First-principles data

- BrILu (P21/m): rVV10 ΔE_f -1.53 eV atom⁻¹
- TaCu3 (Pmmn): DFT-PBEsol ΔE_f 0.10 eV atom⁻¹
- KBa2O6I (R-3): DFT (LDA) (remark: doubtful: it includes the strain energy of another functional's geometry) ΔE_f -2.14 eV atom⁻¹
- Ag2CdSiO4 (I-4): DFT-PBEsol ΔE_f -1.30 eV atom⁻¹
- Al6O (R-3m): MACE-MPA-0 (machine-learned potential) ΔE_f -0.45 eV atom⁻¹
- F6OsSr (R-3m): SCAN+rVV10 (remark: doubtful: it includes the strain energy of another functional's geometry) ΔE_f -2.75 eV atom⁻¹
- BaCr4InO7 (F-43m): DFT-r2SCAN ΔE_f -1.92 eV atom⁻¹
- BaBiLaNiO6 (Cm): GAM (remark: doubtful: it includes the strain energy of another functional's geometry) ΔE_f -1.55 eV atom⁻¹